HSE06 on r2SCAN geometries predicts that an In atom (bonded to 5 O at 2.09 to 2.24 Å) in amorphous phase of In-Ga-Zn-O with 3:1:2 cation stoichiometry (defect-free, quenched sample 2) (remark: such values missed their lab check, which had only other elements; a learned potential made the glass) has a ¹¹⁵In quadrupolar coupling constant C_Q of 201 MHz.
DFT-r2SCAN gives an In atom (bonded to 6 O at 2.15 to 2.32 Å) in low-density amorphous InGaZnO₄ (4.75 g/cm³) (defect-free, quenched sample 7) (remark: such values missed their lab check, which had only other elements; a learned potential made the glass) a ¹¹⁵In quadrupolar coupling constant C_Q of -151 MHz and a quadrupolar asymmetry parameter ηQ of 0.34.
DFT-r2SCAN predicts that an In atom (bonded to 6 O; to 5 O without the defect; 3.56 Å from the defect) at an O vacancy (charge +2; the missing O was bonded to 1 In and 2 Ga; nearest metals Ga at 2.0 Å, Ga at 2.1 Å, In at 2.2 Å, Ga at 3.2 Å and In at 3.2 Å) in amorphous In-Ga oxide (In:Ga = 3:1) (remark: such values missed their lab check, which had only other elements; a learned potential made the glass) has a ¹¹⁵In quadrupolar coupling constant C_Q of 306 MHz and a quadrupolar asymmetry parameter ηQ of 0.29.
DFT-r2SCAN predicts that an In atom (bonded to 5 O at 2.09 to 2.24 Å) in amorphous phase of In-Ga-Zn-O with 1:2:1 cation stoichiometry (defect-free, quenched sample 3) (remark: such values missed their lab check, which had only other elements; a learned potential made the glass) has a ¹¹⁵In quadrupolar coupling constant C_Q of 218 MHz and a quadrupolar asymmetry parameter ηQ of 0.67.